{"compound": "monoclinic Sr6Te3SeS2", "space_group": "C2/m, #12", "method": "r2SCAN+rVV10", "rms displacement at 298 K (Se, a) [Å]": 0.098, "rms displacement at 298 K (Se, b) [Å]": 0.099, "rms displacement at 298 K (Se, c) [Å]": 0.100, "rms displacement at 298 K (S, a) [Å]": 0.102, "rms displacement at 298 K (S, b) [Å]": 0.102, "rms displacement at 298 K (S, c) [Å]": 0.102}
{"compound": "Al2VCl8", "space_group": "C2/c", "method": "r2SCAN+U+rVV10", "rms displacement at 298 K (Cl, a) [Å]": 0.163, "rms displacement at 298 K (Cl, b) [Å]": 0.174, "rms displacement at 298 K (Cl, c) [Å]": 0.146}
{"compound": "trigonal CaTiTeO6", "space_group": "P312, #149", "method": "r²SCAN", "rms displacement at 298 K (Ca, c) [Å]": 0.078, "rms displacement at 298 K (Ca, perpendicular to c) [Å]": 0.092, "rms displacement at 298 K (Ti, c) [Å]": 0.101, "rms displacement at 298 K (Ti, perpendicular to c) [Å]": 0.067, "rms displacement at 298 K (Te, c) [Å]": 0.074, "rms displacement at 298 K (Te, perpendicular to c) [Å]": 0.062}
{"compound": "monoclinic Tb(SO4)F·H2O", "space_group": "P21/c, #14", "method": "r²SCAN", "rms displacement at 298 K (Tb, a) [Å]": 0.083, "rms displacement at 298 K (Tb, b) [Å]": 0.072, "rms displacement at 298 K (Tb, c) [Å]": 0.076, "rms displacement at 298 K (H, a) [Å]": 0.189, "rms displacement at 298 K (H, b) [Å]": 0.153, "rms displacement at 298 K (H, c) [Å]": 0.209}
{"compound": "triclinic AgFeO4", "space_group": "P-1, #2", "method": "r2SCAN+U", "rms displacement at 298 K (O, a) [Å]": 0.108, "rms displacement at 298 K (O, b) [Å]": 0.100, "rms displacement at 298 K (O, c) [Å]": 0.106}
{"compound": "tetragonal GdCuOSe", "space_group": "P4/nmm, #129", "method": "r²SCAN", "rms displacement at 298 K (Se, c) [Å]": 0.095, "rms displacement at 298 K (Se, perpendicular to c) [Å]": 0.102}
{"compound": "monoclinic CuV(PO4)2", "space_group": "P21/m, #11", "method": "r²SCAN", "rms displacement at 298 K (Cu, a) [Å]": 0.114, "rms displacement at 298 K (Cu, b) [Å]": 0.077, "rms displacement at 298 K (Cu, c) [Å]": 0.092, "rms displacement at 298 K (V, a) [Å]": 0.075, "rms displacement at 298 K (V, b) [Å]": 0.063, "rms displacement at 298 K (V, c) [Å]": 0.072}
{"compound": "orthorhombic TmAsS", "space_group": "Pnma, #62", "method": "r²SCAN", "rms displacement at 298 K (Tm, a) [Å]": 0.077, "rms displacement at 298 K (Tm, b) [Å]": 0.071, "rms displacement at 298 K (Tm, c) [Å]": 0.072, "rms displacement at 298 K (As, a) [Å]": 0.080, "rms displacement at 298 K (As, b) [Å]": 0.075, "rms displacement at 298 K (As, c) [Å]": 0.074}
{"compound": "monoclinic Ba3Si2P4", "space_group": "C2/c, #15", "method": "r2SCAN+rVV10", "rms displacement at 298 K (Ba, a) [Å]": 0.109, "rms displacement at 298 K (Ba, b) [Å]": 0.106, "rms displacement at 298 K (Ba, c) [Å]": 0.123, "rms displacement at 298 K (Si, a) [Å]": 0.086, "rms displacement at 298 K (Si, b) [Å]": 0.091, "rms displacement at 298 K (Si, c) [Å]": 0.095}
{"compound": "triclinic SrCuO2(O2)", "space_group": "P-1, #2", "method": "r²SCAN", "rms displacement at 298 K (Sr, a) [Å]": 0.091, "rms displacement at 298 K (Sr, b) [Å]": 0.093, "rms displacement at 298 K (Sr, c) [Å]": 0.106, "rms displacement at 298 K (Cu, a) [Å]": 0.095, "rms displacement at 298 K (Cu, b) [Å]": 0.082, "rms displacement at 298 K (Cu, c) [Å]": 0.097}
{"compound": "monoclinic Rb6AlSb3", "space_group": "P21/m, #11", "method": "r2SCAN+rVV10", "rms displacement at 298 K (Sb, a) [Å]": 0.148, "rms displacement at 298 K (Sb, b) [Å]": 0.166, "rms displacement at 298 K (Sb, c) [Å]": 0.140}
{"compound": "Cu2ZrTe2S", "space_group": "C2/m", "method": "r²SCAN", "rms displacement at 298 K (Te, a) [Å]": 0.094, "rms displacement at 298 K (Te, b) [Å]": 0.100, "rms displacement at 298 K (Te, c) [Å]": 0.091, "rms displacement at 298 K (S, a) [Å]": 0.101, "rms displacement at 298 K (S, b) [Å]": 0.095, "rms displacement at 298 K (S, c) [Å]": 0.104}
{"compound": "tetragonal BeZnSi2As4", "space_group": "I-4, #82", "method": "r²SCAN", "rms displacement at 298 K (As, c) [Å]": 0.079, "rms displacement at 298 K (As, perpendicular to c) [Å]": 0.079}
{"compound": "BaSr2Ge3O9", "space_group": "P-1", "method": "r²SCAN", "rms displacement at 298 K (Ge, a) [Å]": 0.081, "rms displacement at 298 K (Ge, b) [Å]": 0.081, "rms displacement at 298 K (Ge, c) [Å]": 0.079, "rms displacement at 298 K (O, a) [Å]": 0.108, "rms displacement at 298 K (O, b) [Å]": 0.106, "rms displacement at 298 K (O, c) [Å]": 0.099}
{"compound": "orthorhombic Cd2ZnSe3", "space_group": "Imm2, #44", "method": "r2SCAN+rVV10", "rms displacement at 298 K (Se, a) [Å]": 0.119, "rms displacement at 298 K (Se, b) [Å]": 0.116, "rms displacement at 298 K (Se, c) [Å]": 0.117}
{"compound": "rhombohedral ordered LiTa0.5Nb0.5O3", "space_group": "R3, #146", "method": "r²SCAN", "rms displacement at 298 K (O, c) [Å]": 0.080, "rms displacement at 298 K (O, perpendicular to c) [Å]": 0.077}
{"compound": "hexagonal Ca3Sn2S7", "space_group": "P63, #173", "method": "r2SCAN+rVV10", "rms displacement at 298 K (Ca, c) [Å]": 0.112, "rms displacement at 298 K (Ca, perpendicular to c) [Å]": 0.115, "rms displacement at 298 K (Sn, c) [Å]": 0.087, "rms displacement at 298 K (Sn, perpendicular to c) [Å]": 0.112, "rms displacement at 298 K (S, c) [Å]": 0.106, "rms displacement at 298 K (S, perpendicular to c) [Å]": 0.115}
{"compound": "monoclinic Co3O2F4", "space_group": "P21/c, #14", "method": "r2SCAN+U", "rms displacement at 298 K (Co, a) [Å]": 0.072, "rms displacement at 298 K (Co, b) [Å]": 0.071, "rms displacement at 298 K (Co, c) [Å]": 0.066, "rms displacement at 298 K (O, a) [Å]": 0.090, "rms displacement at 298 K (O, b) [Å]": 0.085, "rms displacement at 298 K (O, c) [Å]": 0.077}
{"compound": "rhombohedral K2SrNb6Cl18", "space_group": "R-3, #148", "method": "r²SCAN", "rms displacement at 298 K (K, c) [Å]": 0.249, "rms displacement at 298 K (K, perpendicular to c) [Å]": 0.216, "rms displacement at 298 K (Sr, c) [Å]": 0.124, "rms displacement at 298 K (Sr, perpendicular to c) [Å]": 0.124, "rms displacement at 298 K (Nb, c) [Å]": 0.099, "rms displacement at 298 K (Nb, perpendicular to c) [Å]": 0.102}
{"compound": "Cu2CoSiO5", "space_group": "C2/m", "method": "r2SCAN+U", "rms displacement at 298 K (Cu, a) [Å]": 0.083, "rms displacement at 298 K (Cu, b) [Å]": 0.103, "rms displacement at 298 K (Cu, c) [Å]": 0.065, "rms displacement at 298 K (Co, a) [Å]": 0.078, "rms displacement at 298 K (Co, b) [Å]": 0.071, "rms displacement at 298 K (Co, c) [Å]": 0.096}
{"compound": "NaTlNiF6", "space_group": "P-31c", "method": "r2SCAN+U", "rms displacement at 298 K (Na, c) [Å]": 0.124, "rms displacement at 298 K (Na, perpendicular to c) [Å]": 0.124, "rms displacement at 298 K (Tl, c) [Å]": 0.149, "rms displacement at 298 K (Tl, perpendicular to c) [Å]": 0.093, "rms displacement at 298 K (Ni, c) [Å]": 0.119, "rms displacement at 298 K (Ni, perpendicular to c) [Å]": 0.093}
{"compound": "K3NpO4", "space_group": "P2/c", "method": "r²SCAN", "rms displacement at 298 K (K, a) [Å]": 0.141, "rms displacement at 298 K (K, b) [Å]": 0.152, "rms displacement at 298 K (K, c) [Å]": 0.154, "rms displacement at 298 K (Np, a) [Å]": 0.085, "rms displacement at 298 K (Np, b) [Å]": 0.080, "rms displacement at 298 K (Np, c) [Å]": 0.072}
{"compound": "orthorhombic Ca2SnO4", "space_group": "Imma, #74", "method": "r²SCAN", "rms displacement at 298 K (Ca, a) [Å]": 0.080, "rms displacement at 298 K (Ca, b) [Å]": 0.084, "rms displacement at 298 K (Ca, c) [Å]": 0.080, "rms displacement at 298 K (Sn, a) [Å]": 0.061, "rms displacement at 298 K (Sn, b) [Å]": 0.072, "rms displacement at 298 K (Sn, c) [Å]": 0.064}
{"compound": "rhombohedral NiCr2TiO6", "space_group": "R3, #146", "method": "r2SCAN+U", "rms displacement at 298 K (Ni, c) [Å]": 0.065, "rms displacement at 298 K (Ni, perpendicular to c) [Å]": 0.060, "rms displacement at 298 K (Cr, c) [Å]": 0.055, "rms displacement at 298 K (Cr, perpendicular to c) [Å]": 0.054, "rms displacement at 298 K (Ti, c) [Å]": 0.058, "rms displacement at 298 K (Ti, perpendicular to c) [Å]": 0.057}